First-principles data

At the r²SCAN+rVV10 level, the reaction O-H* + BMe3 → O-BMe2* + CH4 (first ligand exchange) on OH-terminated α-cristobalite SiO2(101) with 4.9 OH nm⁻² as single silanols (cell area 1.63 nm²) shows a ZPE correction to the activation energy relative to the adsorbed state of -0.06 eV, a zero-point energy of the transition state relative to that of the isolated reactants of -0.02 eV, a zero-point energy correction to the adsorption energy before reaction of 0.04 eV and a ZPE contribution to ΔE_rxn (separated products relative to separated reactants) of 0.00 eV.
According to r²SCAN+rVV10, the reaction SiCl2(g) + Cl* → SiCl3* (insertion in a surface bond) at a surface Si atom on Cl-covered Si(001)-2×1, with one Ge atom just under the site (2.36 nm² supercell) has a ZPE correction to the activation barrier, relative to the adsorbed state of 0.00 eV, a ΔZPE of the transition state relative to the separated reactants of 0.02 eV, a zero-point energy correction to the adsorption energy before reaction of 0.01 eV and a ΔE_ZPE of the product state, referenced to the separated reactants of 0.07 eV.